Calculated properties

We ran RPBE on rescaled r2SCAN geometries on a pair of carbon atoms substituting for nickel in off-center positions in nickel monoaluminide [Pm-3m] (CsCl structure, supercell of 108 sites, pair separation 2.97 Å, site-to-site distance 4.05 Å, 2 shared host neighbours, 1 Ni and 4 Al neighbours per C) (remark: not checked against measurements; the lone C has another site of nearly the same energy; may include binding to the vacancy beside C) and found that its binding energy Eb (positive values indicate an attractive interaction) is 0.195 eV.